Calculated properties

## Hf₃Zr₃GaBi₂ in No. 189
DFT-LDA results
remark: doubtful: it includes the strain energy of another functional's geometry
enthalpy of formation: -0.45 eV atom⁻¹